rhombohedral Cu2Ti3NbP6O24 in R3, no. 146 | r²SCAN+U shifted to the HSE06 gap | direct absorption at 589 nm 9.9 per μm
YSc2N3 in P-3m1, O on N's site, site 2d at 1/3 2/3 0.82, in the growth that favours it most | r²SCAN with HSE06 band edges (remark: further charges may be stable; Its formation energy is below zero at every Fermi level, so either the crystal takes up this defect in bulk, or a competing phase that would limit it isn't listed) | formation energy with Fermi level at valence band top (charge 0) -0.47 eV
tetragonal silver hexafluorotitanate (Ag2TiF6) in P4_2/mnm, no. 136, Al_Ti defect | r²SCAN with HSE06 band edges (remark: further charges may be stable) | transition level above valence band (0/-1) 1.74 eV | transition level below conduction band (0/-1) 2.48 eV
monoclinic In8Ir2Ba in C2/m, no. 12 | DFT-r2SCAN | quadrupole coupling size (Ir) 47.2 MHz | highest NQR line (Ir) 25.4 MHz
hexagonal Hf2N2Se in P6_3/mmc, no. 194 | r²SCAN with spin–orbit coupling (remark: The undoped crystal's own electrons and holes change the coefficient by 10 μV/K or more up to 10¹⁸ per cm³ at 900 K, and the second set's often at heavier doping and lower temperature too. Those values hang on the gap, and on giving electrons and holes the same relaxation time. r2SCAN usually makes a gap too narrow. HSE06 gives these bands a gap of 1.42 eV) | undoped Seebeck coefficient with scattering by density of states (600 K) -23 μV/K
rhombohedral AlGaF6 in R-3, no. 148, vanadium atom occupying a gallium lattice site | r²SCAN with HSE06 band edges | transition level above valence band (+2/+1) 2.11 eV | transition level below conduction band (+2/+1) 6.82 eV | transition level above valence band (+1/0) 4.04 eV | transition level below conduction band (+1/0) 4.89 eV | transition level above valence band (0/-1) 7.36 eV | transition level below conduction band (0/-1) 1.57 eV
ScMoMn4 in F-43m | r²SCAN with spin–orbit coupling | orbital moments (spins along b, Mn) 0.011 μB | orbital moments (spins along a, Mn) 0.008 μB
AlPSb (56.25% Sb)/InAlAs (37.5% In) heterojunction, (001) orientation, at the in-plane lattice constant of InP | HSE06 with spin–orbit coupling (remark: the electron barrier from the first layer into the second and hole barrier from the first layer into the second missed their lab checks) | electron barrier from the first layer into the second -0.086 eV
hexagonal Pt6LaB2 in P6/mmm, no. 191 | DFT-r2SCAN | least unscreened plasma energy over polarisations 4.62 eV | lowest plasmon 22.06 eV | width of hyperbolic range 0.00 eV
monoclinic Bi6HfO16P2 in C2, no. 5, Pb_Bi defect, growth environment most conducive to this defect, lattice site 4c (0.01, 0, 0.35) | r²SCAN with HSE06 band edges | formation energy with Fermi level in mid gap 0.31 eV
hexagonal InNiY in P-62m, no. 189 | DFT-r2SCAN | lowest plasmon 13.05 eV | width of hyperbolic range 0.00 eV
orthorhombic IrY3 in Cmcm, no. 63, 193Ir Mössbauer spectrum | DFT-r2SCAN | isomer shift against Ir metal (Ir) 2.54 mm/s | quadrupole splitting (Ir) 3.52 mm/s | field gradient Vzz (Ir) 22.2 ×10²¹ V/m² | field gradient's asymmetry (Ir) 0.42